First-principles data

At the ωB97X-D3(BJ) level, gaseous Mg(EtCp)F⁺ (doublet, cation of: (ethylcyclopentadienyl)fluoromagnesium) shows a ZPE correction of 3.848 eV.

According to ωB97X-D3(BJ), gaseous VCpF⁺ (triplet, cation of: (cyclopentadienyl)fluorovanadium) has a ZPE correction of 2.391 eV.

At the ωB97X-D3(BJ) level, gaseous CoCp(CO)(OH2)⁻ (doublet, in loosely held pieces, anion of: aqua(carbonyl)(cyclopentadienyl)cobalt) shows a ZPE correction of 3.102 eV.